Calculated properties

Compound; Space group; Theory; Computed band gap [eV]
PdNi3GeSi3; Pm; DFT (PBE); 0.0